Computed values

We ran PBE on V_{Cu}⁰ (site 1 of 2) in orthorhombic YBa2Cu3O7 (26 atoms per supercell, pure elements as reference) and found that its formation energy is 1.57 eV.

When V_{Al}⁰ (site 3 of 5) in gallium aluminum phosphide GaAl5P6 (Cm) (36 atoms per supercell, pure elements as reference) is calculated with LDA (remark: doubtful: it includes the strain energy of another functional's geometry), the formation energy is 5.42 eV.